| compound | space group | system | functional | mean NN distance [Å] | film thickness (nucleus to nucleus) [Å] | shortest interatomic distance d_min [Å] |
|---|---|---|---|---|---|---|
| (010) WMo surface | #65 | 6.7 Å film | DFT (PBEsol) | 2.661 | 4.297 | 2.660 |
| (101̄0) hcp Ir surface | - | 7.1 Å film | DFT (PBE) | 2.650 | 5.206 | 2.635 |
| (010) TaNbC₂ surface | #12 | 6.3 Å film | r2SCAN meta-GGA | 2.110 | 4.706 | 2.062 |
| (101̄0) K₂PtF₆ surface | #164 | 20.4 Å film | DFT (PBE) | 2.163 | 18.65 | 1.953 |